According to r²SCAN+rVV10, a surface N atom (bonded to 3 Ta, and to Ta of the adsorbate; 0.1 Å above the adsorbate-free surface's top heavy atom) beside the adsorbed product of the step N-TaCl4* + H → N-TaCl3* + HCl (earlier: TaCl5 binds at N-H and loses Cl as HCl) on θ-TaN(0001), with a full layer of NH in the places of the next N (surface coverage 1.12 nm⁻²) (remark: an idealized termination; the program warned about the relaxation's electronic state; the product may have lower forms) has a shortest bond length N-Ta of 2.07 Å, a longest bond length N-Ta of 2.16 Å and a bond length N-Ta (to the adsorbate) of 1.95 Å.